Computed values

r²SCAN run on α-Al2O3 (R-3c), Ga on Al's site next to a vacancy of O, charge -2, atom: O with 3 Al at 1.82 to 1.90 Å and 1 Ga at 2.15 Å, 1.9 Å from the defect finished: Bader charge of O (ground state) = -1.61 e, change in the Bader charge of O (from the perfect crystal) = 0.07 e
r²SCAN run on monoclinic HfO2 (P21/c), Ca on Hf's site next to F on O's site, charge -1, on the O site with 3 Hf at 2.04 to 2.14 Å finished: Bader charge of O (one atom 2.2 Å from the defect's centre) = -1.35 e, Bader charge of O (one atom 2.3 Å from the defect's centre) = -1.29 e, Bader charge of O (one atom 2.4 Å from the defect's centre) = -1.29 e, Bader charge of O (one atom 2.7 Å from the defect's centre) = -1.35 e, Bader charge of Hf (one atom 2.7 Å from the defect's centre) = 2.65 e, Bader charge of O (one atom 2.9 Å from the defect's centre) = -1.34 e